Simulation summary

Crystal; Method; Remark; Thermochemical reaction threshold ΔE(0 K) [eV]
the gas-phase ion-pair formation e⁻ + Si(GeH3)F3 → Si(GeH3)F2⁺ + F⁻ + e⁻; r²SCAN-D4//ωB97X-D3(BJ); not checked against measurements; 10.97
dissociative electron attachment to gas-phase POI2 yielding PI2⁻ + O; r²SCAN-D4//ωB97X-D3(BJ); not checked against measurements; 3.16